r2SCAN molecular dynamics run on initially clean asymmetric-dimer Si(100)-p(2×2) with Cl added to a coverage of 8.5 × 10¹⁴ atoms/cm², recoil ejection of SiCl3 from the surface, 3.378 eV center-of-mass recoil of SiCl3 along the outward normal, with its Si atom 1.35 Å below the highest atom and 1 Si-Si bond to the substrate, cell area 1.18 nm², T = 0 K, one trajectory (remark: may be off, as the trajectory didn't conserve energy well) finished: kinetic energy of the SiCl3 along the normal (at 23.68 fs) = 2.81 eV, kinetic energy of the SiCl3 along the normal (at 51.5 fs) = 1.88 eV, kinetic energy of the SiCl3 along the normal (at 87.27 fs) = 0.90 eV, kinetic energy of the SiCl3 along the normal (at 158.82 fs) = 0.10 eV, kinetic energy of the SiCl3 along the normal (at 425.12 fs) = 0.03 eV